Within LAK on r²SCAN geometries, an O atom (bonded to 1 Ga and 2 Zn at 1.80 to 1.93 Å) in a-GaZnO (Ga:Zn = 1:1) (defect-free, quenched sample 5) (remark: such values missed their lab check; a learned potential made the glass) is found to have a quadrupole coupling C_Q of ¹⁷O of 5.02 MHz.

Within ωB97M-V//r²SCAN+rVV10, the ligand transfer F* + SiHCl(CH3)2 → H* + SiFCl(CH3)2, which hands H to a top Li atom (originally bonded to 5 F) on LiF (100) (1.18 nm² cell) (remark: not checked against measurements; a surface atom is also pulled from its site; the product has a lower form) is found to have a reaction energy (from the separated reactants to the separated products) of 3.11 eV and a desorption energy of the gaseous product of 0.79 eV.

Within RPBE//rev-vdW-DF2, HCHO adsorbed on Ru(0001) precovered with 1.9 chd per nm² (1.59 nm² cell, chd: 1,3-cyclohexadiene) (remark: the same calculation in rev-vdW-DF2 missed its lab check on clean surfaces; the clean surface's cell may differ in width) is found to have a change in adsorption energy from the clean surface (positive if weaker) of 0.08 eV.

Within G0W0@ωB97X-D3(BJ)//ωB97X-D3(BJ), gaseous AsO (name: arsenic monoxide) (remark: not checked against measurements) is found to have a binding energy of occupied level 1 (counted from the highest, with levels of like energy grouped) of 8.3 eV, a binding energy of occupied level 2 (counted from the highest, with levels of like energy grouped) of 12.0 eV, a binding energy of occupied level 3 (counted from the highest, with levels of like energy grouped) of 12.7 eV, a binding energy of occupied level 4 (counted from the highest, with levels of like energy grouped) of 13.2 eV, a binding energy of occupied level 5 (counted from the highest, with levels of like energy grouped) of 17.9 eV and a binding energy of occupied level 6 (counted from the highest, with levels of like energy grouped) of 18.8 eV.

The removal of one surface atom as TaO2(g) on O-adsorbed cubic TaN(100) (θ = 20.8 O/nm², initially adsorbate-free surface) (0.77 nm² cell) was studied in RPBE//r²SCAN+rVV10 (remark: not checked against measurements; a rebuilt layer, which a real surface needn't reach; an upper bound; r2SCAN+rVV10's magnetism here may be an artefact; the slab may be too thin; the starting surface has a lower form), where its removal energy (at the easiest site found, with any ligands taken from the surface) equals 7.18 eV.

a vacancy on the Ga site near the interface of HfO$_{2}$ and GaAs (110) (5.0 Å into the GaAs from interface 2, the lower (110) face of GaAs against HfO2, at a site bonded to 4 As) was studied in r2SCAN meta-GGA (remark: one site in one model; a metastable level in HSE06; the defect moves or rebonds away from this site; the same calculation in HSE06 missed its lab check), where its transition level above valence band of GaAs (+1/0) equals 0.51 eV.

Within transition-state theory on r²SCAN+rVV10 with rev-vdW-DF2's prefactor, an isolated Y adatom on the bare RuAl(110) surface (remark: this method missed its lab check on barriers; the program warned about an electronic state; the slab's magnetism may be an artefact) is found to have a rate per path of hopping in the second easiest direction (25 °C) of 0.16 s⁻¹, a rate per path of hopping in the second easiest direction (100 °C) of 68 s⁻¹, a rate per path of hopping in the second easiest direction (250 °C) of 69000 s⁻¹ and a rate per path of hopping in the second easiest direction (400 °C) of 3.2e+06 s⁻¹.

Within PBEsol on HSE06 geometries, $\mathrm{Al_{Zr}}$–$\mathrm{Ta_{Hf}}$ in ZrHfO$_{4}$ (Pc) (polar orthorhombic phase, Hf and Zr in alternate (001) planes, charge +1, spin 1/2, about C1 symmetry, nucleus: Zr with 7 O at 2.04 to 2.48 Å, 2.48 Å from the atom with the most spin) (remark: hardly checked against measurements for such a metal; a lower, rearranged state exists; the isotropic part lacks core polarization) is found to have an axial ⁹¹Zr hyperfine coupling b (A∥ = a + 2b) of -0.43 MHz.

$\mathrm{Hf_{Al}}$–$\mathrm{H_{i}}$ in θ-Al$_{2}$O$_{3}$ (charge -1, spin 1/2, on the Al site with 6 O at a mean 1.93 Å, about Cs symmetry, nucleus: O with 3 Al at 1.86 to 1.94 Å and 1 Hf at 2.10 Å, 2.1 Å from the atom with the most spin) was studied in HSE06 hybrid DFT, where its principal ¹⁷O hyperfine value (smallest in size) equals -43.3 MHz, its principal ¹⁷O hyperfine value (middle in size) equals -43.8 MHz, its principal ¹⁷O hyperfine value (largest in size) equals -78.3 MHz and its core-polarization part of the isotropic ¹⁷O hyperfine coupling equals 6.60 MHz.

Within r2SCAN meta-GGA, Y_i in amorphous Zr$_{41}$Si$_{11}$N$_{48}$ (relaxed from the largest voids, mean over sites) (remark: this method missed its lab check; a learned potential made the glass; other atoms move most in some hops; an estimate, as the glass settled further at some sites; single hops understate the barrier to diffusion) is found to have a solution energy at the easiest hop's saddle (against bulk Y) of 0.81 eV.

Li on Al's site in InAl3P4 (P-43m) (an ordered alloy) was studied in DD-RSH-CAM (remark: a charge may not be stable), where its highest stable charge equals 4 e.

Within r²SCAN+rVV10, H/β-Si$_{3}$N$_{4}$(10$\bar{1}$0) (6.0 adatoms per nm² on the initially bare surface) (1.32 nm² cell) (remark: a rebuilt layer, which a real surface needn't reach; from a provisional projection) is found to have a mean H-Si ICOHP (added H bonded to 1 Si) of -6.26 eV and a mean H-Si bond order ICOBI (added H bonded to 1 Si) of 0.84.

A Ga atom (bonded to 4 O; 3.03 Å from the defect) at an O vacancy holding one H (charge +1; as H on metal; the missing O was bonded to 3 Ga; nearest metals Ga at 1.8 Å, Ga at 1.8 Å, Ga at 2.0 Å, Zn at 2.9 Å and Ga at 3.0 Å) in amorphous Ga-Zn oxide (Ga:Zn = 5:1) was studied in r2SCAN meta-GGA (remark: not checked against measurements; a learned potential made the glass; without the cell's charged background, about 0.2 eV higher per unit of positive charge; with the core hole its sign may differ), where its initial-state Ga 1s binding-energy shift (relative to its element's mean in the defect-free film) equals 0.14 eV and its initial-state Ga 1s binding-energy shift (relative to the same atom without the defect) equals -0.01 eV.

Within ωB97X-V, the transition state on the gas-phase abstraction pathway from CoH(PF$_{3}$)$_{4}$ + Cl to Co(PF$_{3}$)$_{4}$ + HCl (doublet path) is found to have a Co-H distance (breaking bond) of 1.56 Å, a Co-H Mayer bond order (breaking bond) of 0.50, a Cl-H distance (forming bond) of 1.69 Å and a Cl-H Mayer bond order (forming bond) of 0.36.

the reaction SiH2Cl2* → SiH2Cl* + Cl* on Ni/Si-terminated NiSi(111) precovered with 0.6 iPr-dad per nm² (1.54 nm² cell, iPr-dad: 1,4-diisopropyl-1,4-diazabutadiene) was studied in harmonic transition-state theory on RPBE//rev-vdW-DF2 (remark: the path may rise further; only an estimate, as no saddle converged), where its log10 of the backward rate constant in s⁻¹ (300 °C, per site at unit coverages) equals -1.4 and its log10 of the reaction probability per collision from the gas (300 °C, if the layer doesn't block it) equals -8.3.

SiH$_{2}$F on Si-terminated HfSi(210) (b < c < a setting) was studied in RPBE//rev-vdW-DF2 (remark: the same calculation in rev-vdW-DF2 missed its lab check), where its formation energy (against HF(g), SiH4(g) and H2(g)) equals -1.42 eV.

Within DFT (PBEsol), randomly distributed substitutional Ge on Ir sites in Ir (Fm$\bar{3}$m) (12.0 per 100 lattice sites) is found to have a density of 20.8 g/cm³ and a volume change from the perfect crystal with as many sites (uncertain by 0.5 points or more) of 0.6 %.

Within r²SCAN-D4//ωB97X-D3(BJ), WCl$_{5}$·py(g) → WCl$_{4}$·py(g) + Cl(g) (py: pyridine) (remark: not checked against measurements) is found to have a bond dissociation energy at 0 K of 2.95 eV.

A surface O atom (bonded to H and Ga, and to Ti of the adsorbate; 1.2 Å below the adsorbate-free surface's top heavy atom) beside the adsorbed product of the step O-TiCl3* + H2O → O-TiCl2(OH)* + HCl (earlier: TiCl4 binds at O-H and loses Cl as HCl) on InGaZnO$_{4}$ (amorphous, 6.9 surface OH per nm²) (coverage 0.86 per nm²) was studied in PBEsol ΔSCF on r²SCAN+rVV10 geometries (remark: its lab check passed, but had no case like this; one small patch, and a learned potential made the glass; the surface is metastable, as it has a lower form; the product may have lower forms), where its core-level O 1s binding energy (from the vacuum level of the adsorbate-free surface, calibrated to one measured line) equals 536.51 eV and its core-level O 1s binding-energy shift (relative to the substrate's own line) equals 1.87 eV.

The band of the bend of SiH bonded to three Si (the lower in wavenumber of 2 such; one mode per cell) at the reacting site after the step Si2H6(g) → SiH3* + SiH3* (at two bonded surface atoms (bare Si and bare Ge)) on otherwise hydrogen-terminated Si(110) surface (1.3 nm² cell) was studied in DFT (PBEsol) (remark: the product may have lower forms), where its harmonic wavenumber equals 575 cm-1.

the phase change BiBr$_{3}$ (solid) → BiBr$_{3}$ (gas) (layered structure, space group C2/m, 2 formula units per primitive cell) was studied in r²SCAN+rVV10//rev-vdW-DF2 (remark: the same calculation in rev-vdW-DF2 missed its lab check on differences between like compounds), where its static sublimation energy (no vibrations) equals 136.1 kJ/mol and its sublimation enthalpy at 298 K equals 131.3 kJ/mol.

$\mathrm{Ga_{Ti}}$–$\mathrm{H_{i}}$ in rutile (TiO$_{2}$) (charge -1, spin 1/2, about C1 symmetry, nucleus: Ti with 6 O at 1.95 to 2.04 Å, with the most spin) was studied in r²SCAN on HSE06 geometries (remark: hardly checked against measurements for such a metal; much of the isotropic part may be the PAW potential's error; the orbital term is left out, and may be large; in a test radical the isotropic part was over 25% off the all-electron value), where its isotropic ⁴⁷Ti hyperfine coupling a equals 8.45 MHz.

$\mathrm{Fe_{i}}$ in Al$_{7}$BN$_{8}$ (Cm) (an ordered alloy) was studied in HSE06 hybrid DFT, where its distance from the Fe atom to its nearest neighbour, N (charge +3) equals 1.84 Å, its distance from the Fe atom to its nearest neighbour, N (charge +2) equals 1.86 Å, its distance from the Fe atom to its nearest neighbour, N (charge +1) equals 1.86 Å, its distance from the Fe atom to its nearest neighbour, B (charge 0) equals 1.68 Å, its distance from the Fe atom to its nearest neighbour, B (charge -1) equals 1.74 Å and its distance from the Fe atom to its nearest neighbour, B (charge -2) equals 1.81 Å.

diffusion of the interstitial O along the (101)[010] symmetric tilt grain boundary in θ-CuAl2 was studied in DFT (PBEsol) (remark: not checked against measurements; a lower structure of the clean boundary exists), where its migration barrier (along [010]) equals 2.03 eV, its migration barrier (along [-101]) equals 2.03 eV, its migration barrier in the easiest direction minus the bulk's equals 0.85 eV and its migration barrier in the easiest direction minus the bulk's, plus the segregation energy equals 0.34 eV.

Within r2SCAN meta-GGA, $\mathrm{Al_{Si}}$–$\mathrm{F_{O}}$ in Si$_{2}$N$_{2}$O (Cmc2$_{1}$) (charge 0, C1 symmetry, atom: the defect's F, with 1 Si and 1 Al as neighbours) is found to have a single-atom (Einstein) wavenumber (stiffest axis, with all other atoms held) of 576 cm-1, a single-atom (Einstein) wavenumber (middle axis, with all other atoms held) of 279 cm-1 and a single-atom (Einstein) wavenumber (softest axis, with all other atoms held) of 219 cm-1.

Within LAK ΔSCF on r²SCAN geometries, a Ga atom (with a share of the trapped electrons; neighbours O at 1.81, 1.89 and 1.91 Å; nearest metal In at 2.48 Å; 2.23 Å from the defect) at an O vacancy holding one H (charge -1; as H on metal; the missing O was bonded to 1 In and 2 Ga; nearest metals In at 1.8 Å, Ga at 2.0 Å, Ga at 2.2 Å, Ga at 3.3 Å and Ga at 3.5 Å) in a-InGaO (In:Ga = 1:5) (remark: not checked against measurements; a learned potential made the glass; metals trap two of the electrons, and in HSE06 such forms are almost never as stable as charge +1; without the cell's charged background, about 0.2 eV higher per unit of positive charge) is found to have a core-level Ga 2p binding-energy shift (relative to its element's mean in the defect-free film) of -0.61 eV.

Within PBEsol ΔSCF on r²SCAN+rVV10 geometries, an O atom (in C5H5O3Ru; bonded to 2 O) of the adsorbed product of the step O-Ru(C5H5)* + O3 → O-Ru(C5H5O3)* (earlier: RuCp2 binds at O-H and loses Cp as CpH) on hydroxylated α-cristobalite SiO$_{2}$(101) (single silanols, 4.9 OH/nm²) (coverage 0.61 per nm²) (remark: its lab check passed, but had no case like this; the product may have lower forms; less sure, as electrons probably drifted into a level that the hole pulls down) is found to have a core-level O 1s binding energy (from the vacuum level of the adsorbate-free surface, calibrated to one measured line) of 540.24 eV and a core-level O 1s binding-energy shift (relative to the substrate's own line) of 2.29 eV.

Within PBEsol at r²SCAN's lattice, $\mathrm{Al_{La}}$–$\mathrm{Ge_{La}}$ in hexagonal La$_{2}$O$_{3}$ (charge -1, C1 but nearly Cs symmetry, local vibrational mode: the 2nd highest of 4, mainly a stretch of O-Al) (remark: its lab check passed, but had no case like this) is found to have a harmonic wavenumber of 638 cm-1.

the aqueous cleavage of the Si-O bond of Si(OH)3-OH by water (helped by ethylenediamine) (3 further explicit waters, etchant at 1 mol/L, associative path) was studied in B3LYP-D4/C-PCM (remark: this method missed its lab check), where its Gibbs energy rise at 25 °C (between the two points that set ωB97M-V's barrier) equals 47.6 kJ/mol.

gaseous Pt(acac)2 (name: bis(acetylacetonato)platinum) was studied in G0W0@ωB97X-D3(BJ)//ωB97X-D3(BJ) (remark: not checked against measurements), where its binding energy of occupied level 7 (counted from the highest, with levels of like energy grouped) equals 10.0 eV, its binding energy of occupied level 8 (counted from the highest, with levels of like energy grouped) equals 10.8 eV, its binding energy of occupied level 9 (counted from the highest, with levels of like energy grouped) equals 11.2 eV, its binding energy of occupied level 10 (counted from the highest, with levels of like energy grouped) equals 12.3 eV, its binding energy of occupied level 11 (counted from the highest, with levels of like energy grouped) equals 13.0 eV and its binding energy of occupied level 12 (counted from the highest, with levels of like energy grouped) equals 13.2 eV.

fluorine substituting for oxygen in amorphous gallium zinc oxide with Ga:Zn = 1:5 (at an O site originally bonded to Zn at 1.82 Å, Zn at 2.05 Å, Zn at 2.12 Å, Zn at 2.18 Å) was studied in HSE06 (relaxed in HSE06) (remark: a learned potential made the glass; not checked against measurements; one site in one model; one of its charges may have a lower form), where its transition level below conduction band (+1/-1) equals -0.35 eV.

Within HISS, a C vacancy near the interface of Al2O3 on 4H-SiC(0001) (1.4 Å into the 4H-SiC from interface 1, the Si face, (0001), of 4H-SiC against Al2O3, at a site bonded to 4 Si) (remark: one site in one model; the same calculation in HSE06 missed its lab check) is found to have an effective correlation energy U (charge -1) of -0.49 eV.